Calculated properties

Calculations on holes in Ba2MgAs2 in #36 with HSE06 with spin–orbit coupling yield an absolute Seebeck coefficient S(T = 600 K) at doping level N = 1e+18 cm⁻³ of 568 μV/K, an absolute Seebeck coefficient S(T = 600 K) at doping level N = 1e+19 cm⁻³ of 373 μV/K, an absolute Seebeck coefficient S(T = 600 K) at doping level N = 1e+20 cm⁻³ of 199 μV/K and an absolute Seebeck coefficient S(T = 600 K) at doping level N = 1e+21 cm⁻³ of 72 μV/K.